Simulation summary

Crystal; Space group; System; Theory; Remark; Result
MnMo4; R-3m; -; r2SCAN; not the ground state; lowest optical phonon at the zone centre (negative if imaginary) 160.7 cm⁻¹
α-diarsenic tritelluride; -; +1% biaxial strain in the (001) plane; r2SCAN+D3(BJ); -; lowest optical phonon at the zone centre (negative if imaginary) 38.65 cm⁻¹
CaGaH5; F-43m; -; HSE06; -; lowest optical phonon at the zone centre (negative if imaginary) -99.74 cm⁻¹
CeCuGe; P63/mmc; +0.8% biaxial strain in the (0001) plane; PET-OMat-S (machine-learned potential); -; lowest optical phonon at the zone centre (negative if imaginary) 53.33 cm⁻¹
RuCo4Al5; P4/mmm; -; PBEsol; -; "lowest optical phonon at the zone centre (negative if imaginary) 99.83 cm⁻¹; resistivity from phonons at 300 K (in the basal plane) 7.242 μΩ cm; resistivity from phonons at 300 K (along c) 7.803 μΩ cm; electron-phonon coupling constant λ 0.095; electrons' mean free path at 300 K 35.77 nm"
Sc4Au3In; R-3m; at 4.5 GPa; PET-OMat-S (machine-learned potential); -; lowest optical phonon at the zone centre (negative if imaginary) 30.78 cm⁻¹
nickel(II) metavanadate (NiV2O6); C2/m; -; PET-OMat-S (machine-learned potential); doubtful: it relaxed to a cell whose proportions differ from the given one's by over 8%; lowest optical phonon at the zone centre (negative if imaginary) 86.41 cm⁻¹
TiSi2-type RuAl2; -; +0.75% uniaxial strain along [010]; MACE-MPA-0 (machine-learned potential); -; lowest optical phonon at the zone centre (negative if imaginary) 127.3 cm⁻¹
BaRhAs2; R-3m; -; PBEsol; -; "lowest optical phonon at the zone centre (negative if imaginary) 99.28 cm⁻¹; resistivity from phonons at 300 K (in the basal plane) 25.10 μΩ cm; resistivity from phonons at 300 K (along c) 59.33 μΩ cm; electron-phonon coupling constant λ 0.477; electrons' mean free path at 300 K 6.134 nm"
Fe2Co; I4/mmm; at 12 GPa; MACE-MPA-0 (machine-learned potential); -; lowest optical phonon at the zone centre (negative if imaginary) 215.9 cm⁻¹
Ta2VRh; P4/mmm; -; r2SCAN; -; lowest optical phonon at the zone centre (negative if imaginary) 101.5 cm⁻¹
silver zinc phosphate (AgZnPO4); I-4; -; r2SCAN+D3(BJ); -; "lowest optical phonon at the zone centre (negative if imaginary) 79.10 cm⁻¹; mean electronic relative permittivity 2.913; long-wavelength refractive index (mean over directions) 1.707; birefringence (extraordinary less ordinary index) -0.012"
PbTi2O5; Pmmn; at 3 GPa; PBEsol; -; "lowest optical phonon at the zone centre (negative if imaginary) 32.87 cm⁻¹; mean electronic relative permittivity 6.466; long-wavelength refractive index (mean over directions) 2.543"
chalcopyrite zinc tin antimonide; -; +3.6% biaxial strain in the (001) plane, other dimensions held; LDA; -; lowest optical phonon at the zone centre (negative if imaginary) 52.07 cm⁻¹
ScLa2Ga3; P4/mmm; -; vdW-DF3-opt1; -; lowest optical phonon at the zone centre (negative if imaginary) 65.37 cm⁻¹
CsBiF4; P4/mmm; -; r2SCAN; doubtful: two programs disagree under PBEsol; lowest optical phonon at the zone centre (negative if imaginary) -33.71 cm⁻¹